Calculated properties

At the rev-vdW-DF2 level, PbBi2Te3Se (space group Pm) shows an energy of mixing from PbBi2Te4 and PbBi2Se4 in the R-3m structure of 7.717 meV/atom. At the r2SCAN level, chalcopyrite BeGeN2 shows a volume of 9 Å³ per atom. At the PBEsol level, the neutral Ge vacancy (8-fold site) in BaMg4Ge3 (space group No. 123) (32-atom simulation cell, with respect to the elemental phases) shows a formation energy of 2.1 eV. At the SG4 level, a (001)-oriented slab of SrPtIn (approximately 14 Å thick, indexed in the ordered unit cell, with Au on the outermost Pt sites) shows a work function of 3.4 eV. At the PBEsol level, a Ti substitutional on Ge in Mg2GeO4 (space group No. 74) (1 out of 4) shows a calculated widest gap near the Fermi level of 2.750 eV and a calculated gap between filled and empty levels of 2.750 eV. In experiments on Mg2GeO4 (spinel, Fd-3m), the optical gap is 5.1 eV (film, spectroscopic ellipsometry). According to HSE06, Rh substituting for Zr in c-Zr3N4 (space group I-43d) (16.7% Rh) (remark: doubtful) has a calculated widest gap near the Fermi level of 0.678 eV. When undoped Zr3N4 (cubic Th3P4 type, I-43d) is measured, the band gap is 1.6 eV (direct; spectroscopy combined with theory, soft X-ray spectroscopy). At the HSEsol level, the (11-20) VB3 surface (space group No. 166) (t_film = 7.3 Å) shows a density of states within about 0.2 eV of the Fermi level of 0.204 states/eV per atom. At the optB88-vdW level, the neutral Ti vacancy (site 1 of 2) in Ti4AlC2S (space group No. 187) (32-atom simulation cell) shows a density of states within about 0.4 eV of the Fermi level of 0.413 states/eV per atom. According to r2SCAN+D3(BJ), a P substitutional on Si in CuSiO3 (space group No. 51) (doped with 25% phosphorus) (remark: not the ground state) has a net spin moment of the cell of 3 μB and a largest spin moment on one atom of 0.554 μB. According to HSE06, an Ag substitutional on Cu in elpasolite Rb2NaCuF6 (1 out of 4) has a calculated widest gap near the Fermi level of 4.797 eV, a calculated gap between filled and empty levels of 3.067 eV, a net spin moment of the cell of 4 μB and a largest spin moment on one atom of 1.210 μB. At the r2SCAN level, V6IrAu (space group No. 200) shows a Poisson's ratio (Hill average) of 0.298, a longitudinal speed of sound in a polycrystal of 5.974 km/s, a transverse speed of sound in a polycrystal of 3.203 km/s and an elastic Debye temperature of 444.2 K. According to HISS, the (11-20) Mg2SeTe surface (space group No. 156) (t_film = 11.0 Å) has a calculated band gap of 3.6 eV. According to r2SCAN, Co substituting for Cu (4-fold site) in Ca2MgCu3As4 (space group C222) (1 in 9) (remark: doubtful: the run may have ended in a false, metastable or unconverged electronic or spin state) has a substitution energy of 0.7 eV. According to AM05, a Cu substitutional on Nb in Nb3S4 (space group No. 176) (1 out of 12) (remark: doubtful: it includes the strain energy of another functional's geometry) has a substitution energy of 2.6 eV. According to r2SCAN, the neutral Ca vacancy (7-fold site) in Ca4Ga2Al (space group No. 166) (28-atom simulation cell) has a density of states within about 0.4 eV of the Fermi level of 0.647 states/eV per atom. At the HISS level, Y2Cu2P3 (space group P-1) (remark: doubtful: the average over energy may be far from the value at the Fermi level itself, and can even change the other way) shows a density of states within about 0.4 eV of the Fermi level of 0.035 states/eV per atom.